Simulation summary

We ran PBE on a neutral N interstitial in CuO [P42/mmc] (32-atom cell) and found that its density of states N(E) averaged over approximately EF ± 0.4 eV is 0.499 states/eV per atom.

We ran r2SCAN on a neutral W-on-Ti antisite (site 4 of 4) in Ti9WGe6 [Amm2] (32-atom cell) and found that its density of states N(E) averaged over approximately EF ± 0.4 eV is 0.743 states/eV per atom.

We ran PBEsol on Ag₃Al [Pm3̄m, No. 221] and found that its density of states N(E) averaged over approximately EF ± 0.4 eV is 0.304 states/eV per atom.

When Zr₃N₂ [R3̄c, No. 167] is calculated with PBE, the density of states N(E) averaged over approximately EF ± 0.4 eV is 0.467 states/eV per atom.